| formula | symmetry | case | method | remark | result |
|---|---|---|---|---|---|
| m-ZrO$_{2}$ | - | C–Ti complex ($\mathrm{C_{O}}$–$\mathrm{Ti_{Zr}}$), charge -1, spin 1/2, on the O site with 4 Zr at a mean 2.21 Å, about C1 symmetry, nucleus: Zr with 6 O at 2.04 to 2.32 Å and 1 C at 2.26 Å, 2.26 Å from the atom with the most spin | PBEsol on HSE06 geometries | not checked against measurements; this charge is never the stable one | quadrupolar coupling constant of ⁹¹Zr -25.3 MHz |
| HfZrO4 | Pc | Ta on Hf's site, polar orthorhombic phase, Hf and Zr in alternate (001) planes, charge -1, spin 1, about C1 symmetry, nucleus: Zr with 7 O at 2.05 to 2.33 Å, 3.36 Å from the atom with the most spin | PBEsol on HSE06 geometries | not checked against measurements | quadrupolar coupling constant of ⁹¹Zr 18.2 MHz |
| ZrSiO4 | I41/amd | N on O's site next to Y on Zr's site, charge 0, spin 1, about Cs symmetry, nucleus: Zr with 7 O at 2.06 to 2.30 Å and 1 N at 2.26 Å, 2.26 Å from the atom with the most spin | r2SCAN on HSE06 geometries | - | quadrupolar coupling constant of ⁹¹Zr -16.3 MHz; spin-up minus spin-down electron count in the atom's Voronoi cell -0.022 electrons |